Simulation summary

Calculations on SiH2(NMe2)2 adsorbed on amorphous HfO2 with 6.7 OH per nm² (not dissociated, surface concentration 0.84E14 cm-2) with rev-vdW-DF2//r2SCAN+rVV10 (remark: not checked against measurements; one small patch, and a learned potential made the glass) yield an adsorption energy (negative if bound) of -0.88 eV.

Calculations on amorphous indium gallium zinc oxide (In:Ga:Zn = 1:3:6 in atomic ratio) with interstitial fluorine (charge state -1, fluoride ion, F–Zn bond lengths 2.00, 2.19 and 2.26 Å) with DFT (r2SCAN) (remark: a learned potential made the glass) yield a highest harmonic wavenumber of the defect's atoms, with the host held of 320 cm-1 and a Bader charge of that F of -0.81 e.

With harmonic transition-state theory on optB88-vdW//rev-vdW-DF2, we obtain for bond scission in adsorbed N2H4 to give 2 NH2* on Mo(110) (remark: the same calculation in rev-vdW-DF2 missed its lab check on barriers) a log10 of the forward rate constant in s⁻¹ (200 °C) of 11.6, a log10 of the forward rate constant in s⁻¹ (300 °C) of 12.0, a log10 of the forward rate constant in s⁻¹ (400 °C) of 12.2, a log10 of the backward rate constant in s⁻¹ (300 °C, per site at unit coverages) of -12.6 and a log10 of the reaction probability per collision from the gas (300 °C) of 0.0.

Calculations on one triplet O2 molecule in amorphous fluorinated silicon oxide (SiOF) with 7 at.% fluorine (simulation cell Si36F8O68) (passing through one cell's bottleneck ring (11 Si, 11 O), centered 2.22 Å from the nearest glass atom before insertion, nearest contact O···O = 2.60 Å) with transition-state theory on r2SCAN+rVV10 (remark: not checked against measurements; the glass is a bond-switching model; the search can miss sites where the gas takes an electron or reacts; uncertain by an order of magnitude or more; a real film may be far more permeable) yield a log10 of the permeability in mol/(m s Pa) (that cell's, dilute gas, 25 °C) of -20.6, a log10 of the permeability in mol/(m s Pa) (that cell's, dilute gas, 200 °C) of -18.5, a log10 of the permeability in mol/(m s Pa) (that cell's, dilute gas, 400 °C) of -17.4 and a log10 of the permeability in mol/(m s Pa) (that cell's, dilute gas, 900 °C) of -16.1.

With r2SCAN+rVV10, we obtain for the reaction Si-H* + SiMe3(NC4H8) → Si-SiMe3* + pyrrolidine (ligand exchange on a hydrogen-ended surface) on H-passivated Si(100)-(2×1), each dimer atom bonded to one H (A = 1.18 nm² per surface cell) (remark: not checked against measurements) an activation barrier (from the adsorbed state) of 1.20 eV, a transition-state energy (relative to the separated reactants) of 0.70 eV, a reverse barrier (from the adsorbed products) of 0.91 eV and an overall barrier (largest rise from any state to a later one, desorption included) of 1.20 eV.

With LAK with a full core hole on r2SCAN geometries, we obtain for an O atom (neighbours Zn at 1.94 Å (which has 4 O), Zn at 2.06 Å (4 O), Zn at 2.16 Å (5 O), Zn at 2.19 Å (5 O), In at 2.36 Å (6 O)) in a-In-Zn-O (cation ratio In:Zn = 1:1) (quenched structure 3, no defects, broadening of 1 eV, energy axis shifted so the ZnO peak matches experiment) (remark: not checked against measurements; a learned potential made the glass) a peak cross-section of the O K-edge absorption (1st of 4 peaks) of 1.07 Mb, a peak cross-section of the O K-edge absorption (2nd of 4 peaks) of 0.70 Mb, a peak cross-section of the O K-edge absorption (3rd of 4 peaks) of 0.38 Mb and a peak cross-section of the O K-edge absorption (4th of 4 peaks) of 0.35 Mb.

Calculations on perovskite SrTiO3 with 1 La for Sr and 1 Al for Ti in 4 formula units (lowest arrangement found, (001) film at +3% biaxial strain, space group P1, pseudocubic axes a ≤ b) with PBEsol on r2SCAN+rVV10 geometries (remark: not checked against measurements; for one orientation of the dopants) yield a mean Born effective charge of O along a of -2.81 e, a mean Born effective charge of O along b of -2.79 e and a mean Born effective charge of O along c of -2.96 e.

Calculations on In(CH3)3* on clean MgO(100) (not dissociated, surface concentration 0.71E14 cm-2) with r2SCAN+rVV10 yield a net Bader charge on the adsorbate of -0.17 e and a vacuum level shift on adsorption of 0.33 eV.

Calculations on wurtzite GaN co-doped with Mg (8.33% of cation sites) and Ti (8.33% of cation sites) ((0001) film, -2% epitaxial strain, one Ga40Mg4Ti4N48 SQS supercell, single-domain state) with DFT-LDA (remark: not checked against measurements) yield a piezoelectric constant e33 of 0.72 C/m², a piezoelectric constant e31 of -0.65 C/m², a piezoelectric constant e15 of -0.39 C/m² and a piezoelectric constant e31,f of a clamped film of -0.87 C/m².

Calculations on a Zn atom (bonded to 4 O; 3.83 Å from the defect) at an O vacancy holding one H (charge +1; as H on metal; the missing O was bonded to 4 Zn; nearest metals Zn at 1.8 Å, Zn at 2.0 Å, Zn at 2.5 Å, Zn at 3.0 Å and Ga at 3.0 Å) in a-Ga-Zn-O (cation ratio Ga:Zn = 1:2) with DFT (r2SCAN) (remark: not checked against measurements; a learned potential made the glass; without the cell's charged background, about 0.2 eV higher per unit of positive charge; with the core hole its sign may differ) yield an initial-state Zn 1s binding-energy shift (relative to its element's mean in the defect-free film) of -0.56 eV and an initial-state Zn 1s binding-energy shift (relative to the same atom without the defect) of -0.25 eV.

Calculations on amorphous indium gallium zinc oxide (In:Ga:Zn = 2:3:1 in atomic ratio) with interstitial oxygen (Fermi level at the CBM, chemical potential set by ½O2, site forming a peroxide-type O–O dimer in the 0 charge state, with In neighbors at 2.11 and 2.17 Å from one atom and 2.12 and 2.12 Å from the other) with DD-PBE0 (remark: a learned potential made the glass; not checked against measurements, and a related check on crystals missed; one site in one model) yield a formation energy (charge 0) of 1.30 eV and a formation energy (charge -2) of -2.19 eV.

With r2SCAN+rVV10, we obtain for an uncharged 180° domain wall in a CuInP2S6-type monolayer of CuInP2S6 (at +2% biaxial strain, started between two rows of mobile ions, two walls per 4 cells) (remark: not checked against measurements; the wall may be at a saddle, and functionals differ widely) a wall energy (negative if stripes are preferred) of -12.79 meV/Å, a wall width (from the steepest gradient between rows) of 5.4 Å and a peak polar displacement between the walls as a share of the uniform layer's of 1.02.

With r2SCAN+rVV10, we obtain for HI on hydroxylated monoclinic ZrO2(-111) with 4.5 bridging OH per nm² (not dissociated, surface concentration 0.75E14 cm-2) (remark: at best metastable, as a reacted form is lower in r2SCAN+rVV10) a net Bader charge on the adsorbate of 0.03 e and a vacuum level shift on adsorption of -0.17 eV.

Calculations on an In atom (neighbours O at 2.08, 2.08, 2.14, 2.18 and 2.29 Å; nearest metal In at 3.11 Å; 3.27 Å from the defect) at an O vacancy holding one H (charge 0; as H on metal; the missing O was bonded to 4 In; nearest metals In at 1.9 Å, In at 2.0 Å, In at 2.4 Å, In at 3.8 Å and In at 3.8 Å) in a-In-Ga-O (cation ratio In:Ga = 3:1) with HSE06 on r2SCAN geometries (remark: a learned potential made the glass; it may ionize in a larger cell; this form is never the stable one in HSE06) yield a net s spin on the atom (in its PAW sphere) of 0.006 electrons, a net p spin on the atom (in its PAW sphere) of 0.004 electrons and a net d spin on the atom (in its PAW sphere) of 0.001 electrons.

With hybrid DFT (HSE06), we obtain for r-TiAl2 (r2SCAN-relaxed structure) a product ρλ of resistivity and mean free path (constant mean free path, along a) of 17.8 ×10⁻¹⁶ Ω m², a product ρλ of resistivity and mean free path (constant mean free path, along c) of 36.1 ×10⁻¹⁶ Ω m² and a product ρλ of resistivity and mean free path (constant mean free path, from the conductivity's mean over directions) of 21.4 ×10⁻¹⁶ Ω m².

With DFT (PBEsol), we obtain for the nonpolar orthorhombic Pbcn polymorph of Hf0.5Zr0.5O2 at cation fractions of 12.5% Sc and 12.5% Ta (fully relaxed Hf12Zr12Sc4Ta4O64 supercell, one special quasi-random structure) (remark: not checked against measurements) a shortest edge of the pseudocubic cell of 4.900 Å, a middle edge of the pseudocubic cell of 5.187 Å and a longest edge of the pseudocubic cell of 5.699 Å.

Calculations on I scission step SiI3OC(CH3)(CHC(CH3)(O))* → SiI2OC(CH3)(CHC(CH3)(O))* + I* on the Ni/Si termination of NiSi(111) with harmonic transition-state theory on r2SCAN+rVV10//rev-vdW-DF2 (remark: the same calculation in rev-vdW-DF2 missed its lab check on barriers; a lower, chelated state may have been missed; the barrier may be too low, as DFT didn't follow the whole path) yield a log10 of the forward rate constant in s⁻¹ (200 °C) of 11.2, a log10 of the forward rate constant in s⁻¹ (300 °C) of 11.5 and a log10 of the forward rate constant in s⁻¹ (400 °C) of 11.6.

Calculations on nitrogen incorporated in place of oxygen in the amorphous InGaZnO4 network (½N2 and ½O2 reservoirs, electron chemical potential at the CBM, O site with Ga/Zn/In bonds of 1.82/2.01/2.11 Å in the defect-free cell) with HISS (remark: a learned potential made the glass; not checked against measurements, and a related check on crystals missed; one site in one model) yield a formation energy (charge +1) of 5.91 eV and a formation energy (charge -1) of 3.25 eV.

With optB88-vdW//rev-vdW-DF2, we obtain for the surface reaction CH2CHCHO(ads) + O(ads) → CH2CHCO(ads) + OH(ads) on Ru(0001) (remark: not checked against measurements) a reaction energy (each species adsorbed separately) of 0.45 eV.

Calculations on diffusion of the Al self-interstitial along the Σ7 (321)[-111] symmetric tilt grain boundary in CsCl-type RuAl with RPBE (remark: not checked against measurements; a path might leave an antisite behind; may depend on the cell's width) yield a migration barrier (along [1-45]) of 2.14 eV.

With DD-r2SCAN, we obtain for a S-on-O substitution in hafnium zirconate [Pc, No. 7] (ordered phase of the alloy, minimum-energy defect configuration at each q) (remark: its two charges lie on unlike sites or axes; not checked against measurements) a transition level above valence band (0/-1) of 5.82 eV, a pressure coefficient of the transition level's height above the valence band (0/-1) of 17 meV/GPa and a pressure coefficient of the transition level's depth below the conduction band (0/-1) of -4 meV/GPa.

With rev-vdW-DF2, we obtain for the reaction H2* → 2 H* on Si-terminated HfSi(210) (axes b < c < a) a H-H distance in the transition state (breaking bond) of 1.29 Å, a magnitude of the transition state's imaginary frequency (rigid slab) of 993 cm-1, a net Bader charge on the adsorbate in the transition state of -0.65 e and a zero-point correction to the forward barrier of -0.11 eV.

Calculations on the gas-phase reaction SiH2(py) → SiH2 + pyridine (py: pyridine) with ωB97M(2)//PBE0-D3(BJ) (remark: not checked against measurements) yield a bond dissociation enthalpy at 298 K of 128.7 kJ/mol.

With optB88-vdW//r2SCAN+rVV10, we obtain for the reaction [C2H3O2]* + MoO2Cl2 → Cl* + [C2H3O2]MoO2Cl* at a full inhibitor layer of acetic acid (bound by AcOH + OH* → C2H3O2* + H2O; 5.7 per nm²) on native cobalt oxide, modelled as wurtzite CoO(0001) with 5.7 bridging OH/nm² (A = 1.40 nm² per cell) (remark: not checked against measurements; in the adsorbed product the ligand only bridges to the surface; this method nearly closes the oxide's gap) a reaction energy (from the separated reactants to the adsorbed products) of -0.84 eV.

Calculations on a Pt-on-In substitution in bixbyite indium sesquioxide [Ia-3, No. 206] (+1 charge state, on the S6 indium site) with DFT (r2SCAN) yield a displacement of Pt from the lattice site of 0.00 Å.

Calculations on rocksalt AlN co-doped with 8.33% Mg on the cation sublattice and 8.33% O on the anion sublattice (fully relaxed Al44Mg4N44O4 supercell, one special quasi-random structure) with DFT-LDA (remark: not checked against measurements) yield a lattice constant a of 4.028 Å.

With ωB97M-V//ωB97X-D3(BJ), we obtain for gaseous CH3CHCH2CH2P(O)(OH)2 (remark: not checked against measurements) an adiabatic ionization energy (the cation is rearranged) of 5.52 eV.

Calculations on the reaction O-H* + Ru(acac)3 → O-Ru(acac)2* + Hacac (Ru(acac)3 = tris(acetylacetonato)ruthenium) at a full inhibitor layer of acetic acid (bound by AcOH + OH* → C2H3O2* + H2O; 3.4 per nm²), less one molecule per cell, on amorphous SiO2 surface with an OH density of 4.1 nm⁻² (1.45 nm² periodic slab, gas held at 10 Pa) with transition-state theory on HSE06-D3(BJ)//r2SCAN+rVV10 (remark: not checked against measurements; crowded by its periodic images; from a constrained structure, not a true saddle; one patch of a glass that a learned potential made; the slab has a lower form; the top may be a constrained point on the way into the layer; with estimated vibrations) yield a Arrhenius activation energy of the reaction from the adsorbed state (250 °C) of 1.77 eV and a log10 of the rate constant of the reaction from the adsorbed state in s⁻¹ (250 °C) of -6.6.

Calculations on silver in place of an titanium atom in amorphous TiN (average over sites) with DFT (r2SCAN) (remark: not checked against measurements; a learned potential made the glass; only 1 site gave a value; sites were chosen for an easy hop of the host's atom) yield a barrier to hop into a neighbouring Ti vacancy of 0.57 eV and an activation energy of the vacancy hop relative to Ti's own (barrier difference less binding) of -0.21 eV.

With r2SCAN+rVV10, we obtain for the reaction WCl5 → WCl4* + Cl* on bare (111) face of copper (A = 0.88 nm² per cell) a Bader charge of the reacting W atom at the transition state of 1.61 e and a Bader charge of the reacting Cl atom at the transition state of -0.56 e.

With B3LYP-D4/C-PCM, we obtain for the aqueous oxidation of the Ge-Si bond of Ge(SiH3)(OH)2-SiH3 (a cluster model of SiGe) by ClO⁻ (3 further explicit waters, etchant at 1 mol/L, multistep oxidation) (remark: this method missed its lab check; ωB97M-V's barriers for Ge and SiGe are far above those from measured etch rates) a Gibbs energy rise at 25 °C (between the two points that set ωB97M-V's barrier) of 36.5 kJ/mol.

With DFT (r2SCAN), we obtain for indium(III) phosphide [F-43m, No. 216] (under (111)[-1-12] shear, all other stress components relaxed) (remark: past the first instability in r2SCAN) a true shear stress (at 31.5% shear strain) of 9.00 GPa, a true shear stress (at 35% shear strain) of 9.07 GPa, a true shear stress (at 36.8% shear strain) of 8.94 GPa and a true shear stress (at 38.5% shear strain) of 8.67 GPa.